Calculations on Mn substituting for Ni in Fe2NiZnN (#123) (16.7% Mn doping) with PBEsol+DMFT yield a highest long-lived on-site d-electron moment in the paramagnetic (PM) phase of 2.953 Bohr magnetons and a maximum instantaneous local moment of a d shell of 3.260 Bohr magnetons.

With PBEsol+DMFT, we obtain for La3CoAl3Si2 (#189) a highest long-lived on-site d-electron moment in the paramagnetic (PM) phase of 0.192 Bohr magnetons, a maximum instantaneous local moment of a d shell of 1.469 Bohr magnetons and a mass enhancement m*/m of 1.147.

Calculations on vanadium substituting for Hf in CrHfAs2 (#164) (1 out of 8) with PBEsol+DMFT yield a highest long-lived on-site d-electron moment in the paramagnetic (PM) phase of 3.216 Bohr magnetons and a maximum instantaneous local moment of a d shell of 3.480 Bohr magnetons.

With PBEsol+DMFT, we obtain for BaSrNiF6 (#156) a highest long-lived on-site d-electron moment in the paramagnetic (PM) phase of 1.928 Bohr magnetons and a maximum instantaneous local moment of a d shell of 1.946 Bohr magnetons.

Calculations on a sheet of TiVSn2S8 (P2/m) (1 layer) with PBEsol+DMFT yield a highest long-lived on-site d-electron moment in the paramagnetic (PM) phase of 0.930 Bohr magnetons, a maximum instantaneous local moment of a d shell of 1.858 Bohr magnetons and a mass enhancement m*/m of 1.793.

Calculations on TaMoReS6 (#8) with PBEsol+DMFT yield a highest long-lived on-site d-electron moment in the paramagnetic (PM) phase of 0.048 Bohr magnetons and a maximum instantaneous local moment of a d shell of 1.710 Bohr magnetons.

With PBEsol+DMFT, we obtain for Co8MnAl3Ga4 (#221) a highest long-lived on-site d-electron moment in the paramagnetic (PM) phase of 3.435 Bohr magnetons and a maximum instantaneous local moment of a d shell of 3.613 Bohr magnetons.

Calculations on Hf4Mn3Ir (Pmmm) with PBEsol+DMFT yield a highest long-lived on-site d-electron moment in the paramagnetic (PM) phase of 0.540 Bohr magnetons, a maximum instantaneous local moment of a d shell of 1.925 Bohr magnetons and a mass enhancement m*/m of 1.446.